Simulation summary

With DFT (PBEsol), we obtain for InZr3N2 (space group P63/mmc) (at p = 8 GPa) a density of states within about 0.4 eV of the Fermi level of 0.470 states/eV per atom.
With rSCAN, we obtain for Pt2SnHfTe8 (space group P2/m) a density of states within about 0.4 eV of the Fermi level of 0.307 states/eV per atom.
With DFT-LDA, we obtain for Mo3ZrS8 (space group Imm2) ((010)-plane biaxial strain: -2%) (remark: doubtful: the average over energy may be far from the value at the Fermi level itself, and can even change the other way) a density of states within about 0.4 eV of the Fermi level of 0.304 states/eV per atom.
With rMS-RPBEl, we obtain for AlFe3Ge2 (space group P6/mmm) (non-spin-polarized) a density of states within about 0.4 eV of the Fermi level of 1.527 states/eV per atom.
With r²SCAN-L, we obtain for Mo2WO8 (space group P-3m1) (under biaxial strain of +3% in the (001) plane, other dimensions fixed) a density of states within about 0.4 eV of the Fermi level of 0.319 states/eV per atom.
Calculations on MoNb10 (space group C2/m) (at p = 6 GPa) with DFT (PBEsol) yield a density of states within about 0.4 eV of the Fermi level of 1.230 states/eV per atom.
Calculations on Sn2Au5Cu5 (space group P2) (at p = 7.5 GPa) with BEEF-vdW yield a density of states within about 0.4 eV of the Fermi level of 0.274 states/eV per atom.
Calculations on Ta4MoSSe9 (space group R3m) (-1.2% biaxial strain in the (0001) plane) with rVV10 yield a density of states within about 0.4 eV of the Fermi level of 0.551 states/eV per atom, an energy relative to the unstrained cell of 4.049 meV/atom and a mean in-plane stress, positive in tension of -2.438 GPa.
With WC, we obtain for Ti6C3N2 (space group C2/m) a density of states within about 0.4 eV of the Fermi level of 0.359 states/eV per atom.
Calculations on GaAlPd10As2 (space group I4/mmm) with SCAN yield a density of states within about 0.4 eV of the Fermi level of 0.182 states/eV per atom.
Calculations on BiLaS (space group P4/nmm) with HSE06 hybrid DFT (remark: doubtful) yield a density of states within about 0.4 eV of the Fermi level of 0.118 states/eV per atom.
Calculations on Al3NiPt2Zr2Hf (space group Ima2) with DFT (PBEsol) yield a density of states within about 0.4 eV of the Fermi level of 0.436 states/eV per atom.
With DFT (PBEsol), we obtain for Co4Fe4SiGe3 (space group Cm) a density of states within about 0.4 eV of the Fermi level of 1.038 states/eV per atom, a spin polarisation near the Fermi level of -43.58 %, a largest spin moment on one atom of 2.122 μB and an energy relative to the Pm order of -1.230 meV/atom.
With r2SCAN meta-GGA, we obtain for Cr3ZrHf2N6 (space group P-62m) (using the Hf2ZrMo3N6 cell parameters) (remark: doubtful: the average over energy may be far from the value at the Fermi level itself, and can even change the other way) a density of states within about 0.4 eV of the Fermi level of 0.716 states/eV per atom.
With DFT (PBEsol), we obtain for FeGaZn3O6 (space group R3m) a density of states within about 0.4 eV of the Fermi level of 0.214 states/eV per atom, a spin polarisation near the Fermi level of -66.45 % and a largest spin moment on one atom of 2.082 μB.
Calculations on Al2SnGeP4 (space group Amm2) (Amm2 ordered phase, 100% dissimilar pairs) with DFT (PBEsol) yield a density of states within about 0.4 eV of the Fermi level of 0.216 states/eV per atom and an energy relative to the Fmm2 order of 4.950 meV/atom.
Calculations on AgCo2S4 (space group Fd-3m) with SCAN yield a density of states within about 0.4 eV of the Fermi level of 0.436 states/eV per atom.
Calculations on FeBaO2H (space group P4/mmm) (++− spin pattern) with MS-B86bl yield a density of states within about 0.4 eV of the Fermi level of 0.309 states/eV per atom, a spin polarisation near the Fermi level of -12.76 % and a largest spin moment on one atom of 3.420 μB.
With HSE06 hybrid DFT, we obtain for Al6NiRhCo4 (space group Imm2) (+0.5% strain applied along the [001] axis) a density of states within about 0.4 eV of the Fermi level of 0.273 states/eV per atom, a spin polarisation near the Fermi level of 8.98 % and a largest spin moment on one atom of 1.249 μB.
With r²SCAN+SOC, we obtain for In8CuAuNi2 (space group P422) a density of states within about 0.4 eV of the Fermi level of 0.404 states/eV per atom.
Calculations on B2NSb (space group P3m1) with r2SCAN meta-GGA yield a density of states within about 0.4 eV of the Fermi level of 0.208 states/eV per atom.
With r²SCAN+D3(BJ), we obtain for Zr5HfC6 (space group P6/mmm) a density of states within about 0.4 eV of the Fermi level of 0.399 states/eV per atom.
Calculations on ZnCu6O8 (space group Fm-3m) with OFR2 yield a density of states within about 0.4 eV of the Fermi level of 0.464 states/eV per atom.
With DFT-LDA, we obtain for InPdCoHf (space group F-43m) a density of states within about 0.4 eV of the Fermi level of 0.737 states/eV per atom.